First-principles data

At the HSE06 hybrid DFT level, the (1 0 0) surface of uranium nickel phosphide UNi2P2 (I4/mmm, #139) (7.4 Å film) (remark: doubtful: it includes the strain energy of another functional's geometry) shows a surface energy of 1.74 J/m².

According to r2SCAN+rVV10, intermetallic Ti3Al2 (R-3m, #166) has a density of states within about 0.4 eV of the Fermi level of 0.624 states/eV per atom, a spin polarisation near the Fermi level of -10.19 % and a largest spin moment on one atom of 0.836 μB.